Calculations on gaseous PtCl (name: platinum monochloride) with G0W0@ωB97X-D3(BJ)//ωB97X-D3(BJ) (remark: not checked against measurements) yield a binding energy of occupied level 7, counted from the highest, with levels of like energy grouped of 13.5 eV and a binding energy of occupied level 8, counted from the highest, with levels of like energy grouped of 24.0 eV. With one-shot HSE06 on r2SCAN+rVV10 orbitals and geometries, we obtain for a free-standing (101) film of 6 cation layers cut from anatase (I41/amd) TiO2 (2×1 cell, bare, doped with 1 Al for Ti and 1 interstitial H per 39 Å² cell, dopants in the second cation layer) (remark: not checked against measurements) a solution energy (taking up corundum and H2O and giving off rutile TiO2) of 0.194 eV per Al. Calculations on a Ga atom (bonded to 4 O; 2.75 Å from the defect) at interstitial H (charge -1; as H on metal; nearest metals Zn at 1.7 Å, Ga at 1.9 Å, Ga at 2.8 Å, In at 2.8 Å and Zn at 2.9 Å) in non-crystalline In–Ga–Zn oxide with [In]:[Ga]:[Zn] = 1:3:6 with LAK on r2SCAN geometries (remark: such values missed their lab check; a learned potential made the glass; usually not the lowest form at this charge) yield a gallium-71 quadrupolar coupling C_Q of 21.0 MHz. Calculations on a single Pt adatom at a B step (with a triangular microfacet) of Mg(0001) with r2SCAN+rVV10 (remark: this method missed its lab check on metal adatoms; one such structure, met by chance) yield an E_ad from the free atom, after surface incorporation or rearrangement of -7.661 eV. Calculations on the Sr_Hf–H_i center in hafnium zirconate (Pc) (polar orthorhombic phase, Hf and Zr in alternate (001) planes, charge 0, spin 1/2, about C1 symmetry, nucleus: Zr with 7 O at 2.02 to 2.29 Å, 4.02 Å from the atom with the most spin) with PBEsol on HSE06 geometries (remark: this charge is never the stable one) yield a ⁹¹Zr quadrupole coupling constant C_Q of 24.7 MHz and a net spin within the atom's Voronoi cell of 0.010 electrons. With LAK ΔSCF on r2SCAN geometries, we obtain for an O atom (of a hydroxyl; neighbours Zn at 1.98 Å (which has 4 O), Zn at 2.02 Å (4 O), Zn at 2.03 Å (4 O); H at 1.008 Å; 1.01 Å from the defect) at interstitial H (charge +1; as a hydroxyl; nearest metals Zn at 2.4 Å, Zn at 2.5 Å, Zn at 2.5 Å, Zn at 2.6 Å and Zn at 2.6 Å) in amorphous oxide of Ga and Zn in the atomic ratio 1:5 (remark: a learned potential made the glass; without the cell's charged background, about 0.2 eV higher per unit of positive charge) an O 1s BE shift vs. mean O BE of the defect-free film of 1.20 eV. Calculations on Sc/H co-substituted polar orthorhombic Hf0.5Zr0.5O2, Sc at 6.25% of the cation sublattice and H at 3.12% of the anion sublattice (cell and ions relaxed to zero stress, single Hf15Zr15Sc2O62H2 SQS cell) with LDA (remark: not checked against measurements) yield an a lattice parameter of 5.186 Å, a lattice parameter b of 4.993 Å and a lattice parameter c of 5.017 Å. Calculations on the gas-phase reaction CoCp(CO) + Si(OOH)(OSiH3)3 → CoH(OOSi(OSiH3)3)Cp(CO) (second reactant: a molecular model of a hydroperoxide; surface modeled: silica) with ωB97M-V//ωB97X-D3(BJ) (remark: not checked against measurements) yield an enthalpic barrier at 298 K from infinitely separated reactants along the singlet reaction path of 63.5 kJ/mol. With r2SCAN+rVV10, we obtain for the reaction Zr-O + NH3 → Zr-NH2 + H-O of one molecule with one Zr-O bond in amorphous Zr2Al2O7 (at one 2.03 Å bond picked for a low transition state and for a low product, with the attacked Zr bonded to 7 O, and the leaving O to 1 Al and 2 Zr at angles of 104° and 129° to the bond) (remark: a learned potential made the glass; other bonds change too; the attacked bond doesn't fully break) a ΔZPE‡ relative to the separated gas molecule and glass host of 0.05 eV and a ZPE correction to the reaction energy (from the gas-phase molecule and pristine glass) of 0.13 eV. Calculations on zirconium mononitride (Fm-3m) (relaxed (110)[1-10] shear, constant hydrostatic P = 4 GPa, stress and strain measured from the pressurized state) with r2SCAN yield a strain enthalpy ΔH at shear strain γ = 1.4% of 1.6 meV per atom, a strain enthalpy ΔH at shear strain γ = 3.5% of 10.2 meV per atom, a strain enthalpy ΔH at shear strain γ = 7% of 40.9 meV per atom and a strain enthalpy ΔH at shear strain γ = 10.5% of 90.3 meV per atom. Calculations on Cu_La in A-type lanthanum(III) oxide (charge +2, spin 1, about C1 symmetry, nucleus: La with 7 O at 2.33 to 2.78 Å, 2.78 Å from the atom with the most spin, mean of 2 alike) with PBEsol on HSE06 geometries (remark: a lower, rearranged state exists) yield a net spin within the atom's Voronoi cell of -0.005 electrons. Calculations on an O atom (bonded to 2 In and 2 Zn; 3.79 Å from the defect) at an O vacancy (charge 0; the missing O was bonded to 2 In and 2 Zn; nearest metals Zn at 1.4 Å, In at 1.8 Å, Zn at 1.9 Å, In at 2.5 Å and In at 3.5 Å) in non-crystalline In–Ga–Zn oxide with [In]:[Ga]:[Zn] = 2:1:3 with LAK on r2SCAN geometries (remark: such values missed their lab check; a learned potential made the glass) yield a C_Q (e²qQ/h) of ¹⁷O of 2.42 MHz.